First-principles data

With r²SCAN, we obtain for ScW4B (scandium tungsten boride) (space group Cmcm, orthorhombic) an average volume per atom of 14.8 A^3/atom. With r²SCAN+rVV10, we obtain for Y2ZrGeSe6 (space group P2/c, monoclinic) a heat of formation of -1.59 eV per atom. With HSE, we obtain for MnTcO3 (manganese technetium oxide) (space group R3c, rhombohedral) a calculated direct band gap of 2.66 eV, a ρ_calc of 6.09 g cm⁻³ and an energy above the convex hull of competing phases of 23 meV per atom. With r²SCAN, we obtain for Cd2Ti4N3 (space group P-3m1) a heat of formation of -1.36 eV per atom. With r²SCAN+U+rVV10, we obtain for Cu3FeRh4O9 (copper iron rhodium oxide) (space group P-6m2, hexagonal) a calculated direct band gap of 0.98 eV. Calculations on La2CuTiO6 (lanthanum copper titanium oxide) (space group C2/c, monoclinic) with HSE yield an average volume per atom of 12.8 A^3/atom. With r²SCAN+U, we obtain for LaThMo2O7 (lanthanum thorium molybdenum oxide) (space group Imma, orthorhombic) a ρ_calc of 7.45 g cm⁻³ and an energy above the convex hull of competing phases of 61 meV per atom. With r²SCAN, we obtain for Mn5AgGe4 (manganese silver germanide) (space group P2_1/m, monoclinic) a magnetic moment per atom of 1.77 Bohr magnetons per atom. As measured, CdTe (F-43m) has an ionisation energy of 5.8 eV. With r²SCAN+rVV10, we obtain for the (010) surface plane of CdTe (cadmium telluride) (space group Pnma, orthorhombic) an ionization potential of 5.57 eV. With r²SCAN, we obtain for FeAlGe2 (iron aluminum germanide) (space group P-3m1, trigonal) a heat of formation of -0.08 eV per atom. With PET-MAD, harmonic, on a structure that the potential relaxed and DFT didn't, we obtain for intermetallic Y2NiBi4 (space group P-4m2, tetragonal) a lowest Γ-point optical phonon frequency from a machine-learned potential (negative if imaginary) of 33 cm⁻¹, a MLIP highest zone-center phonon frequency without the non-analytical correction of 182 cm⁻¹, a lowest vibrational wavenumber among modes that double the unit cell (machine-learned force field, negative when imaginary) of 16 cm⁻¹, a most negative phonon frequency (MLIP, 0 if no imaginary modes) of 0 cm⁻¹, a MLIP maximum phonon frequency of 183 cm⁻¹ and a ⟨ω_ph⟩ (ML potential) of 94 cm⁻¹. Calculations on CmPS3 (space group P2_1/c, monoclinic) with r²SCAN+rVV10 yield an average volume per atom of 22.4 A^3/atom. Calculations on NbWCo2 (space group Cmmm) with r²SCAN yield a magnetic moment per atom of 0.00 Bohr magnetons per atom. With r²SCAN+rVV10, we obtain for CdTh5Se4 (cadmium thorium selenide) (space group I4/m, tetragonal) an average volume per atom of 27.1 A^3/atom. With r²SCAN+rVV10, we obtain for Sc3Se3S (space group Cm, monoclinic) a ρ_calc of 4.36 g cm⁻³, an energy above the convex hull of competing phases of 11 meV per atom, a cohesive energy (E_coh) of 5.44 eV per atom and a D(E_F) of 0.33 per eV per atom. With r²SCAN, we obtain for LaSc3Si3 (space group P63/mmc) an average volume per atom of 21.8 A^3/atom. Calculations on PtAu2MoO6 (platinum gold molybdenum oxide) (space group P2_1/m, monoclinic) with r²SCAN yield a magnetic moment per atom of 0.00 Bohr magnetons per atom. Calculations on Y3Ni6N (yttrium nickel nitride) (space group Immm, orthorhombic) with r²SCAN yield an average volume per atom of 15.1 A^3/atom. Calculations on CsLiFeCrV2O9 (space group P2_1/m, monoclinic) with HSE yield a calculated band gap of 2.79 eV. Calculations on Ga2Mo4O9 (gallium molybdenum oxide) (space group P-3c1, trigonal) with r²SCAN+U yield an average volume per atom of 11.2 A^3/atom. Calculations on intermetallic La3RuSn (space group Pnma, orthorhombic) with r²SCAN yield a heat of formation of -0.59 eV per atom. With r²SCAN, we obtain for CaNiN2 (calcium nickel nitride) (space group C2/m, monoclinic) an average volume per atom of 14.2 A^3/atom. Calculations on the (010) surface plane of BaLa3Y2ScHfO12 (space group P2_1, monoclinic) with r²SCAN yield a surface energy of 1.21 J m⁻². With r²SCAN+rVV10, we obtain for Ba8W8C15 (barium tungsten carbide) (space group P1, triclinic) (remark: the magnetic order is undecided) a largest local moment of 0.12 μB, a magnetic polarization J of 0.00 T and an absolute spin polarisation at the Fermi level of 13 %.